Simulation summary

When Ti2CN [Imma] is calculated with r2SCAN, the net moment is 0.0 μB/atom. We ran r2SCAN+rVV10 on SnCuY3Se7 [P6_3] and found that its shear modulus is 26 GPa and its Young's modulus is 67 GPa. We ran r2SCAN+rVV10 on calcite-type CdCO3 and found that its energy of formation is -1.5 eV/atom. When it is measured, the formation enthalpy is -750.6 kJ/mol. When Li3As [P6_3/mmc] is calculated with r2SCAN+U+rVV10, the theoretical least direct gap is 2.38 eV. We ran r2SCAN on Y4CN [Imma] and found that its phonon-limited resistivity at 300 K along the best direction in r2SCAN, with any correction for spin-orbit coupling is 50.84 μΩ cm. We ran the bands' velocities (r2SCAN, with PBEsol's spin-orbit correction) on HfBeSi [P63/mmc] and found that its plasma energy in r2SCAN, with any correction for spin-orbit coupling is 2.02 eV. We ran phonons at Γ and the response to a field (r2SCAN+rVV10) on Cu2SiS3 [Cmc21] (temperature: 600, carriers: holes, doping: 19) and found that its static permittivity, as AMSET was given it is 9.5 and its polar phonon's effective energy is 51 meV. We ran Boltzmann equation in r2SCAN on tetragonal LaVO4 [I41/amd] and found that its share of the lattice thermal conductivity that is tunnelling between modes at 600 K by the Boltzmann equation in r2SCAN is 10.55 %, its ratio of the best direction's lattice thermal conductivity to the worst's at 600 K by the Boltzmann equation in r2SCAN is 1.42, its lattice thermal conductivity in its worst direction at 600 K by the Boltzmann equation in r2SCAN is 3.53 W/(m K), its mean width of the phonons, as a share of their frequency, at 600 K by the Boltzmann equation in r2SCAN is 4.14 % and its mean lattice thermal conductivity in r2SCAN at 600 K is 4.03 W/(m K). We ran r2SCAN on Mn3Rb2O4 [C2/c] and found that its energy of formation is -1.7 eV/atom. We ran r2SCAN on Sr4Ir2O9 [P-3m1] (remark: the magnetic order is undecided) and found that its largest atomic moment is 0.81 μB, its magnetisation is 0.22 T, its size of the spin polarisation at Fermi level is 100 % and its lead of parallel spins over the best other order is 2 meV per magnetic atom. We ran r2SCAN, harmonic on ZnSc4N3 [P63/mmc] and found that its top of the phonon spectrum by r2SCAN is 606 cm⁻¹, its lowest phonon among the waves that double the cell (negative if imaginary) by r2SCAN is 22 cm⁻¹, its ratio of the lowest phonon gap's upper edge to its lower (1 if there is no gap) by r2SCAN is 1 and its harmonic heat capacity per volume at 298 K by r2SCAN is 2.45 MJ/(m³·K). When BiSb3F20 [C2] is calculated with HSE06, the theoretical band gap is 4.5 eV. When AlZnCuTe3 [Cm] is calculated with HSE06, the theoretical band gap is 1.8 eV. We ran Boltzmann equation in r2SCAN+U on grattarolaite (Fe3O3(PO4)) [R3m] (remark: without scattering by spins) and found that its ratio of the best direction's lattice thermal conductivity to the worst's at 300 K by the Boltzmann equation in r2SCAN+U is 1.09, its lattice thermal conductivity in its worst direction at 300 K by the Boltzmann equation in r2SCAN+U is 4.27 W/(m K) and its mean lattice thermal conductivity in r2SCAN+U at 300 K is 4.39 W/(m K). When Cu3Tb7Te12 [P31m] is calculated with r2SCAN, the volume is 32 Å³/atom. We ran HSE06 on ilmenite-type SnZnO3 and found that its energy of formation is -1.6 eV/atom. We ran Boltzmann equation in r2SCAN+U on WLuO4 [P2/c] (remark: without scattering by spins) and found that its ratio of the best direction's lattice thermal conductivity to the worst's at 300 K by the Boltzmann equation in r2SCAN+U is 1.80, its lattice thermal conductivity in its worst direction at 300 K by the Boltzmann equation in r2SCAN+U is 4.53 W/(m K) and its mean lattice thermal conductivity in r2SCAN+U at 300 K is 6.60 W/(m K). When P2Se3 [P21/c] is calculated with a photodiode's simulation (drift-diffusion, with HSE06's gap and AMSET on r2SCAN's bands), the photodiode bandwidth is 2.00 GHz, the bandwidth-efficiency product is 2.00 GHz, the saturation current density is 114.6 A/cm² and the quantum efficiency at 355 nm is 100 %. We ran r2SCAN on Cr3CoMg2S8 [R-3m] and found that its largest atomic moment is 2.76 μB, its magnetisation is 0.00 T and its lead of parallel spins over the best other order is -4 meV per magnetic atom. We ran PBEsol on BaLaNb2O6 [P4/mmm] and found that its density is 6.98 g/cm³, its energy above competing phases is 110 meV/atom and its states at Fermi level is 0.35 per eV per atom. We ran r2SCAN+rVV10 on HgCu2SiTe2S2 [C2] and found that its density is 6.10 g/cm³, its energy above competing phases is 69 meV/atom and its cohesive energy is 3.40 eV/atom. When Rh2Mg3La4 [P2/m] is calculated with r2SCAN, the density is 5.51 g/cm³, the energy above competing phases is 17 meV/atom, the cohesive energy is 3.97 eV/atom and the states at Fermi level is 0.63 per eV per atom. We ran r2SCAN, with independent particles on CdAgSb [F-43m] and found that its film's extinction coefficient k at 365 nm is 3.27 and its film's refractive index n at 365 nm is 1.83. We ran r2SCAN on BeLiP [P4/nmm] and found that its energy of formation is -0.7 eV/atom. We ran r2SCAN+rVV10 on HfIr2 [I41/amd] and found that its volume is 16 Å³/atom. When Pd3Hf2P3 (001) [Pnma] is calculated with r2SCAN, the work function is 4.6 eV. We ran r2SCAN on ZrGa2O5 [Pnma] and found that its density is 5.96 g/cm³, its energy above competing phases is 91 meV/atom and its cohesive energy is 5.81 eV/atom. When Bi4Te3S3 [R3m] is calculated with r2SCAN+rVV10, the free path beyond which half of the heat is carried at 300 K by the Boltzmann equation in r2SCAN is 41.5 nm, the mean lattice thermal conductivity with one isotope of each element at 300 K by the Boltzmann equation in r2SCAN is 1.63 W/(m K) and the share of the heat-carrying phonons' scattering that is by four-phonon collisions at 300 K by the Boltzmann equation in r2SCAN is 9.4 %. When AgCd2GaS4 [Pmn21] is calculated with r2SCAN+rVV10, the lattice thermal conductivity in its best direction at 300 K by the Boltzmann equation in r2SCAN is 1.89 W/(m K). When ScLuO3 [P6_3cm] is calculated with Boltzmann equation in r2SCAN, the share of the lattice thermal conductivity that is tunnelling between modes at 300 K by the Boltzmann equation in r2SCAN is 7.31 %, the ratio of the best direction's lattice thermal conductivity to the worst's at 300 K by the Boltzmann equation in r2SCAN is 1.06, the lattice thermal conductivity in r2SCAN at 300 K in the worst direction is 8.69 W/(m K), the mean width of the phonons, as a share of their frequency, at 300 K by the Boltzmann equation in r2SCAN is 1.99 % and the mean lattice thermal conductivity at 300 K by the Boltzmann equation in r2SCAN is 9.06 W/(m K). Measurements on ScLuO3 (cubic sesquioxide, Ia-3) find a thermal conductivity of 3.9 W/(m K) (single crystal, undoped). We ran r2SCAN on ThPd5Ag2 [I4/mmm] and found that its density is 11.81 g/cm³, its energy above competing phases is -15 meV/atom, its cohesive energy is 4.58 eV/atom and its states at Fermi level is 0.20 per eV per atom. We ran HSE06 on zinc-blende MgS and found that its lattice thermal conductivity along a at 300 K by the Boltzmann equation in HSE06 is 42.40 W/(m K), its lattice thermal conductivity along b at 300 K by the Boltzmann equation in HSE06 is 42.40 W/(m K), its lattice thermal conductivity along c at 300 K by the Boltzmann equation in HSE06 is 42.40 W/(m K), its free path beyond which half of the heat is carried at 300 K by the Boltzmann equation in HSE06 is 65.7 nm, its mean lattice thermal conductivity with one isotope of each element at 300 K by the Boltzmann equation in HSE06 is 44.97 W/(m K) and its share of the heat-carrying phonons' scattering that is by four-phonon collisions at 300 K by the Boltzmann equation in HSE06 is 11.7 %.